Relaxed structures from a DFT study of the reaction SiH3Cl* → SiH3* + Cl* on Si-terminated PtSi(011) (axes b < a < c) precovered with 6.3 Cl per nm²

They can include metastable forms and reference structures, such as a clean host or a free molecule. Learned potentials proposed many of the starting structures, and made any amorphous part.

A slab (Cl10Pt48Si48), relaxed in rev-vdW-DF2 with the first 48 atoms held:
106
Lattice="13.2958 0 0 -5.9615 11.8844 0 0 0 27.5" pbc="T T F"
Si 6.135 1.099 6
Si 12.101 1.52 6
Si 1.321 4.07 6
Si 7.286 4.491 6
Si -3.494 7.041 6
Si 2.472 7.462 6
Si 4.988 10.012 6
Si -2.342 10.433 6
Pt 3.877 0.831 6.859
Pt 8.06 2.352 6.859
Pt -0.938 3.802 6.859
Pt 3.245 5.323 6.859
Pt 7.544 6.773 6.859
Pt -1.569 8.294 6.859
Pt 2.729 9.744 6.859
Pt 6.912 11.265 6.859
Pt 10.164 0.376 7.21
Pt 1.167 1.826 7.21
Pt 5.35 3.347 7.21
Pt 9.648 4.797 7.21
Pt 0.535 6.318 7.21
Pt 4.834 7.768 7.21
Pt -4.279 9.289 7.21
Pt 0.019 10.739 7.21
Si 7.906 0.108 8.069
Si 10.422 2.658 8.069
Si 3.091 3.079 8.069
Si 5.607 5.629 8.069
Si -1.723 6.051 8.069
Si 0.793 8.601 8.069
Si 6.758 9.022 8.069
Si -4.021 11.572 8.069
Si 4.608 0.151 9.099
Si 7.124 2.701 9.099
Si -0.206 3.122 9.099
Si 2.31 5.672 9.099
Si 8.275 6.093 9.099
Si -2.505 8.643 9.099
Si 3.461 9.065 9.099
Si 5.977 11.615 9.099
Pt 0.567 0.984 9.958
Pt 4.866 2.433 9.958
Pt 9.049 3.955 9.958
Pt 0.051 5.405 9.958
Pt 4.234 6.926 9.958
Pt 8.533 8.376 9.958
Pt -0.58 9.897 9.958
Pt 3.719 11.347 9.958
Pt 6.946 0.468 10.305
Pt 11.183 1.974 10.287
Pt 2.133 3.425 10.27
Pt 6.369 4.929 10.274
Pt -2.659 6.433 10.28
Pt 1.534 7.909 10.313
Pt 5.787 9.387 10.27
Pt -3.273 10.862 10.262
Si 2.861 1.285 11.071
Si 8.939 1.654 11.094
Si -1.93 4.274 11.124
Si 4.123 4.625 11.069
Si 6.525 7.244 11.082
Si 1.697 10.207 11.11
Si 7.779 10.565 11.079
Si -0.699 7.593 11.184
Si 0.729 4.513 12.185
Si -1.61 10.147 12.221
Si -0.461 1.212 12.298
Si 5.526 1.637 12.286
Si 7.982 4.181 12.267
Si 3.194 7.16 12.257
Si 9.209 7.568 12.272
Si 4.402 10.56 12.285
Pt 9.961 5.32 12.889
Pt 0.811 6.74 12.984
Pt -3.944 9.867 13.047
Pt 10.511 0.993 13.063
Pt 1.541 2.363 13.058
Pt 5.67 3.944 13.071
Pt 5.2 8.33 13.059
Pt 0.373 11.314 13.115
Pt 3.571 0.429 13.165
Pt 7.825 1.922 13.177
Pt 3.018 4.865 13.154
Pt 7.225 6.372 13.177
Pt 2.484 9.399 13.166
Pt 6.688 10.8 13.176
Pt -1.203 3.436 13.273
Pt -1.717 7.991 13.308
Si 1.298 0.142 14.119
Si 3.794 2.719 14.115
Si 9.808 3.171 14.107
Si 4.948 6.112 14.108
Si 7.472 8.65 14.11
Si 2.643 11.676 14.12
Si -0.501 5.413 14.488
Si -0.285 9.522 14.53
Cl -2.016 6.56 15.565
Cl 1.335 8.534 15.556
Cl 0.935 0.332 16.14
Cl 4.132 2.46 16.134
Cl 9.334 3.434 16.101
Cl 0.622 4.779 16.124
Cl 4.518 6.318 16.12
Cl 7.851 8.375 16.124
Cl 3.036 11.507 16.14
Cl -1.377 10.2 16.165
